{"compound": "TaNb2MoS8", "space_group": "P-6m2", "system": "Sb substituting for Ta, 1 in 4", "method": "r²SCAN+D3(BJ)", "remark": "doubtful: the run may have ended in a false, metastable or unconverged electronic or spin state", "density of states N(E) averaged over approximately EF ± 0.4 eV [states/eV per atom]": 0.469, "spin polarization around the Fermi energy [%]": -2.27, "cell spin magnetic moment [μB]": 0.578, "maximum atom-resolved spin moment [μB]": 0.102}
{"compound": "ZrCu₂Ga", "space_group": "Fm3̄m", "system": "Si substitutional on Ga, 1/8 substitution", "method": "rev-vdW-DF2", "density of states N(E) averaged over approximately EF ± 0.4 eV [states/eV per atom]": 0.308}
{"compound": "pyrochlore In₂Si₂O₇", "method": "B3PW91", "computed widest DOS gap near the Fermi level EF [eV]": 3.978, "computed E_gap (HOMO-LUMO) [eV]": 3.978}
{"compound": "Sn5S8Se2", "space_group": "P-3m1", "system": "Br substituting for S (site 3 of 4), 1 in 24", "method": "r²SCAN+D3(BJ)", "remark": "doubtful: the moment doesn't fit the electron count, so bands are partly filled on this k-mesh", "cell spin magnetic moment [μB]": 0.520, "maximum atom-resolved spin moment [μB]": 0.047}
{"compound": "TaPd₂", "space_group": "Immm", "system": "Sn substitutional on Pd, 1/18 substitution", "method": "AM05", "remark": "doubtful: it includes the strain energy of another functional's geometry", "substitutional energy [eV]": 0.47}
{"compound": "Al₃BNP₃(010) surface", "space_group": "Cm", "system": "7.0-Å-thick slab", "method": "DFT (PBEsol)", "surface energy σ [J m-2]": 0.65}
{"compound": "BaAu₂SnSb(100) surface", "space_group": "I4̄m2", "system": "4.7-Å-thick slab", "method": "DFT (PBEsol)", "vacuum work function [eV]": 3.61}
{"compound": "Sr₃HfRu₂O₉", "space_group": "P3̄m1", "method": "DFT (PBEsol)", "density of states N(E) averaged over approximately EF ± 0.4 eV [states/eV per atom]": 0.337, "spin polarization around the Fermi energy [%]": 13.92, "maximum atom-resolved spin moment [μB]": 1.357}
{"compound": "Hf2PdS6", "space_group": "P-1", "method": "r2SCAN meta-GGA", "remark": "doubtful", "hole eff. mass (directional harmonic avg.) [m0]": 1.176}
{"compound": "CaMgPt₂Al", "system": "thin (100)-oriented layer, ~10 Å thick, outermost Al replaced by In", "method": "DFT (PBEsol)", "remark": "doubtful", "density of states N(E) averaged over approximately EF ± 0.2 eV [states/eV per atom]": 0.402}
{"compound": "Sr₃ZrFe₂O₉", "space_group": "P3̄m1", "system": "neutral Sr vacancy (site 1 of 2), 45 atoms/cell", "method": "r²SCAN+rVV10", "density of states N(E) averaged over approximately EF ± 0.4 eV [states/eV per atom]": 0.155, "spin polarization around the Fermi energy [%]": 53.03, "cell spin magnetic moment [μB]": 22, "maximum atom-resolved spin moment [μB]": 3.118}
{"compound": "MgZr₃", "space_group": "Pmmn", "system": "neutral Mg antisite on the Zr site (site 2 of 2), 32 atoms/cell", "method": "r2SCAN meta-GGA", "density of states N(E) averaged over approximately EF ± 0.4 eV [states/eV per atom]": 1.021}
{"compound": "La₂Ir₂Pt₄Zn", "space_group": "C2/m", "method": "HSE06 hybrid DFT", "computed energy band gap [eV]": 0.00}
{"compound": "Y₈Si₅As", "space_group": "I4̄", "system": "neutral Si vacancy (site 2 of 2), 28 atoms/cell", "method": "HSE03", "density of states N(E) averaged over approximately EF ± 0.4 eV [states/eV per atom]": 0.655}
{"compound": "Ni₇In₃(100) surface", "space_group": "C2/m", "system": "19.5-Å-thick slab", "method": "BLYP", "remark": "doubtful: it includes the strain energy of another functional's geometry", "surface energy σ [J m-2]": 0.71}
{"compound": "PbSnSSe(101̄0) surface", "space_group": "R3̄m", "system": "6.0-Å-thick slab", "method": "HISS", "remark": "doubtful: it includes the strain energy of another functional's geometry", "surface energy σ [J m-2]": 0.26}
{"compound": "Mo₂VSe₆", "space_group": "Cm", "system": "two-dimensional crystal, 2L", "method": "rVV10", "energy of cleavage [J m-2]": 0.50}
{"compound": "RuRhCoAl₃", "space_group": "P4mm", "system": "Zn substitutional on Al (next to 4 Rh and 4 Ru), 1/12 substitution", "method": "r2SCAN meta-GGA", "substitutional energy [eV]": 1.57}
{"compound": "Co5Cu7", "space_group": "Cmmm", "method": "DFT (PBEsol)", "magnetic moment per atom [μB/atom]": 0.64}
{"compound": "SiGe₅O₁₂", "space_group": "Cm", "method": "DFT (PBEsol)", "me* [m0]": 0.45}
{"compound": "CaScNi2Al4", "space_group": "Amm2", "system": "(010) surface, 10.0 Å film", "method": "r2SCAN meta-GGA", "surface energy σ [J m-2]": 1.62}
{"compound": "Ca₂LaFeO₆", "space_group": "R3̄", "system": "Co substitutional on Fe, 1/4 substitution", "method": "HSE06 hybrid DFT", "remark": "not the ground state", "computed E_gap (HOMO-LUMO) [eV]": 1.966, "cell spin magnetic moment [μB]": 11, "maximum atom-resolved spin moment [μB]": 2.865}
{"compound": "TiV₃Mo₄Pd₄", "space_group": "I4mm", "method": "r²SCAN+SOC", "density of states N(E) averaged over approximately EF ± 0.4 eV [states/eV per atom]": 0.753, "ΔE_mix vs. P4/nmm VMoPd and P4/nmm TiMoPd [meV per atom]": -5.995}
{"compound": "VFeGa", "system": "(110) film, about 10 Å thick, with Zn for the outermost Ga", "method": "DFT (PBEsol)", "vacuum work function [eV]": 4.82}
{"compound": "Nb₂PtGa₃", "space_group": "P6₃/mmc", "system": "neutral Pt vacancy, 36-atom cell, chemical potentials of the pure elements", "method": "r2SCAN meta-GGA", "E_form [eV]": 2.23}
{"compound": "Sn₄PSe₃(100) surface", "space_group": "I4/mmm", "system": "14.5-Å-thick slab", "method": "HSE06 hybrid DFT", "density of states N(E) averaged over approximately EF ± 0.2 eV [states/eV per atom]": 0.261}
{"compound": "In₂GaAsSb₂", "space_group": "F222", "method": "r2SCAN meta-GGA", "density of states N(E) averaged over approximately EF ± 0.4 eV [states/eV per atom]": 0.399}
{"compound": "GaAl₂Te₃", "space_group": "C2/m", "method": "MACE-MPA-0+D3(BJ) (machine-learned potential)", "remark": "without LO-TO splitting", "highest-frequency Γ mode without LO–TO splitting [cm^-1]": 382}
{"compound": "FePtCu₂(110) surface", "space_group": "P4mm", "system": "7.6-Å-thick slab", "method": "DFT (PBEsol)", "magnetic moment per atom [μB/atom]": 0.79}
{"compound": "Zr₂Al₃(110) surface", "space_group": "P4/m", "system": "4.7-Å-thick slab", "method": "HSE06 hybrid DFT", "computed energy band gap [eV]": 0.00}
{"compound": "Ga₃AlN₄", "space_group": "R3m", "system": "neutral Ga vacancy (site 3 of 3), 32 atoms/cell", "method": "HSE06 hybrid DFT", "average outward displacement of the defect's nearest neighbors [angstrom]": 0.199, "largest displacement magnitude among host-lattice atoms [angstrom]": 0.254}
{"compound": "Y₂VIr₂Rh", "space_group": "C2/m", "method": "LAK", "density of states N(E) averaged over approximately EF ± 0.4 eV [states/eV per atom]": 0.548}